First-principles data

[DFT-r2SCAN] Sc₄YS₆ (Cmcm): mean Bader basin volume V_Bader of Y = 14.5 Å³, mean Bader basin volume V_Bader of Sc = 10.6 Å³, mean Bader basin volume V_Bader of S = 25.8 Å³
[r2SCAN+rVV10] C₁₂H₄Br₄O₂ (P2₁/c): mean Bader basin volume V_Bader of C = 10.0 Å³, mean Bader basin volume V_Bader of H = 4.9 Å³, mean Bader basin volume V_Bader of O = 17.7 Å³, mean Bader basin volume V_Bader of Br = 34.1 Å³
[DFT-r2SCAN] Mo2Ni3Si (P63/mmc): mean Bader basin volume V_Bader of Mo = 13.9 Å³, mean Bader basin volume V_Bader of Ni = 11.0 Å³, mean Bader basin volume V_Bader of Si = 11.3 Å³
[DFT-r2SCAN] LaAu11Ga (C2/m): mean Bader basin volume V_Bader of La = 21.4 Å³, mean Bader basin volume V_Bader of Au = 19.5 Å³, mean Bader basin volume V_Bader of Ga = 12.2 Å³
[r2SCAN+rVV10] Na3Ba2EuBiSb2 (Amm2): mean Bader basin volume V_Bader of Na = 10.9 Å³, mean Bader basin volume V_Bader of Ba = 31.8 Å³, mean Bader basin volume V_Bader of Eu = 26.2 Å³, mean Bader basin volume V_Bader of Bi = 66.2 Å³, mean Bader basin volume V_Bader of Sb = 57.4 Å³
[DFT-r2SCAN] PdCoGe₄ (R3̄m): mean Bader basin volume V_Bader of Co = 12.4 Å³, mean Bader basin volume V_Bader of Pd = 18.3 Å³, mean Bader basin volume V_Bader of Ge = 16.8 Å³
[DFT-r2SCAN] SrPu2H8 (C2/m): mean Bader basin volume V_Bader of Sr = 17.3 Å³, mean Bader basin volume V_Bader of Pu = 19.5 Å³, mean Bader basin volume V_Bader of H = 8.0 Å³
[r2SCAN+rVV10] SnAs (I4mm): mean Bader basin volume V_Bader of Sn = 22.7 Å³, mean Bader basin volume V_Bader of As = 26.4 Å³